{"compound": "Y2ZnGa3", "space_group": "Fmmm", "method": "DFT-r2SCAN", "λ_dip (reflectance) [nm]": 580, "reflectance R(λ_dip) [%]": 43}
{"compound": "CaAgGa", "space_group": "P6̄m2, #187", "method": "DFT-r2SCAN", "λ_dip (reflectance) [nm]": 620, "reflectance R(λ_dip) [%]": 52}
{"compound": "Am₃O₃S", "space_group": "R3̄, #148", "method": "DFT-r2SCAN", "magnetization [T]": 1.62, "spin polarization P at the Fermi energy [%]": 100}
{"compound": "Zr₄PtAu", "space_group": "P4/mcc, #124", "method": "DFT-r2SCAN", "mean Bader basin volume V_Bader of Zr [Å3]": 18.7, "mean Bader basin volume V_Bader of Pt [Å3]": 24.6, "mean Bader basin volume V_Bader of Au [Å3]": 25.0}